Computed values

[HSE06] RuZn₃Cd₃ (C2/m): density of states N(E) averaged over approximately E_F ± 0.4 eV = 0.321 states/eV per atom, RuZn₆–RuCd₆ mixing energy (Fm3̄m endmembers as reference) = 64.22 meV per atom
[r²SCAN] MnFeCo₄Pd₂Ni₈ (Fmmm): density of states N(E) averaged over approximately E_F ± 0.4 eV = 0.821 states/eV per atom, spin polarization near the Fermi level = -64.73 %, max. atomic spin moment m_s = 3.421 Bohr magnetons
[vdW-DF3-opt1] Ni₂AlP (P2₁/c): density of states N(E) averaged over approximately E_F ± 0.4 eV = 0.315 states/eV per atom
[HSE06] InAl₅N₃P₃ (P3m1), oxygen incorporated on the nitrogen sublattice (O_N) (site 1 of 3), 1 in 12: density of states N(E) averaged over approximately E_F ± 0.4 eV = 0.106 states/eV per atom
[TM] ZrPd₅As (P4/mmm), neutral arsenic on the palladium site (As_Pd) (11-fold site), 28-atom cell: density of states N(E) averaged over approximately E_F ± 0.4 eV = 0.457 states/eV per atom
[HISS] AgZn₂Ga (R3m), indium incorporated on the zinc sublattice (In_Zn) (site 1 of 2), 12.5% In: density of states N(E) averaged over approximately E_F ± 0.4 eV = 0.263 states/eV per atom
[r²SCAN] SrCr₂P₂ (I4/mmm), lanthanum incorporated on the strontium sublattice (La_Sr), 1 in 5: density of states N(E) averaged over approximately E_F ± 0.4 eV = 0.571 states/eV per atom, cell spin magnetic moment = 0.000 Bohr magnetons, max. atomic spin moment m_s = 2.897 Bohr magnetons
[r²SCAN+rVV10] V2Mo2Ge3Si5 (Amm2): density of states N(E) averaged over approximately E_F ± 0.4 eV = 0.339 states/eV per atom
[HSE06] SrRh₄Ga₆ (P6̄m2), neutral rhodium interstitial (Rhᵢ), 33-atom cell: density of states N(E) averaged over approximately E_F ± 0.4 eV = 0.329 states/eV per atom
[r²SCAN] Hf₂IrAl₃ (R3̄m): density of states N(E) averaged over approximately E_F ± 0.4 eV = 0.584 states/eV per atom
[r²SCAN+SOC] Sc₃AgIn₂ (P3̄m1), zinc incorporated on the silver sublattice (Zn_Ag), 1 in 6: density of states N(E) averaged over approximately E_F ± 0.4 eV = 0.728 states/eV per atom
[r²SCAN] Nb₄Mo₃Fe (Pmmm), tungsten incorporated on the molybdenum sublattice (W_Mo) (14-fold site), 1 in 12: density of states N(E) averaged over approximately E_F ± 0.4 eV = 0.733 states/eV per atom, spin polarization near the Fermi level = 9.27 %, max. atomic spin moment m_s = 2.184 Bohr magnetons
[r²SCAN] Pt₉Zn₂In (P4/mmm): density of states N(E) averaged over approximately E_F ± 0.4 eV = 0.730 states/eV per atom
[HSE06] BaMgIn₃Ga (P3m1): density of states N(E) averaged over approximately E_F ± 0.4 eV = 0.428 states/eV per atom
[PBEsol] Ag₅BiTe₆ (C2/m), neutral tellurium vacancy (V_Te) (site 2 of 2), 36-atom cell: density of states N(E) averaged over approximately E_F ± 0.4 eV = 0.460 states/eV per atom
[r²SCAN+SOC] Ti₄CuBi₂ (I4/mcm): density of states N(E) averaged over approximately E_F ± 0.4 eV = 1.160 states/eV per atom